Computed values

the reaction Ni(Cp)* → Ni(cyclo[CCHCHCHCH])* + H* on Ni/Si-terminated NiSi(111) | r2SCAN+rVV10//rev-vdW-DF2 (remark: this method puts whole depositions too far uphill) | reaction energy (each species adsorbed separately) -0.31 eV
H-covered Si(001)-2×1, band of the rock of GeH2 bonded to two Si (one mode per cell) at the reacting site before the step H* + H* → H2(g) (with one atom from each of two neighbouring top atoms that aren't dimerised (GeH-H and GeH-H); each site atom also has an outer H), 2.4 nm² cell | PBEsol (remark: not checked against measurements; less sure, as it couples to atoms that were held) | infrared intensity (per cell, field normal to the surface) 0.1 km/mol
low-density a-InGaZnO<sub>4</sub> (4.75 g/cm³) with interstitial Cl, charge -1, as a chloride ion, with Cl bonded to Zn at 2.60 Å, In at 2.65 Å | r²SCAN (remark: a learned potential made the glass) | highest harmonic wavenumber of the defect's atoms, with the host held 207 cm-1 | Bader charge of that Cl -0.69 e
gas-phase MoCl<sub>4</sub> fragmenting into MoCl<sub>3</sub> and atomic chlorine | PBE0-D3(BJ)//ωB97X-D3(BJ) (remark: not checked against measurements) | bond dissociation energy at 0 K 3.42 eV